Computed values

Within r2SCAN, the (11-21) surface of NiAs-type CuSn (P63/mmc) is found to have a specific surface energy of 0.90 J/m².
Within r2SCAN, La$_{6}$Rh$_{5}$(10$\bar{1}$1) surface (P$\bar{3}$1c) is found to have a specific surface energy of 0.97 J/m².
Within r2SCAN, Ni$_{4}$GeSi(021) surface (Pmn2$_{1}$) (no spin) is found to have a specific surface energy of 1.82 J/m².
Os$_{3}$AlSi$_{2}$(11$\bar{2}$0) surface (P$\bar{3}$m1) was studied in r2SCAN, where its specific surface energy equals 2.17 J/m².
Within r2SCAN, HfNi$_{3}$(116) surface (I4/mmm) (no spin) is found to have a specific surface energy of 2.28 J/m².
Within r2SCAN, the (100) surface of Sc3Ti4WTc4Ru4 (Fm-3m) is found to have a specific surface energy of 2.61 J/m².
Within r2SCAN, the (110) surface of PaCo2Ga (Fm-3m) (remark: perhaps lowered by a distortion) is found to have a specific surface energy of 1.41 J/m².
SrPd$_{3}$Ti$_{4}$O$_{12}$(100) surface (Im$\bar{3}$) was studied in r2SCAN, where its specific surface energy equals 2.14 J/m².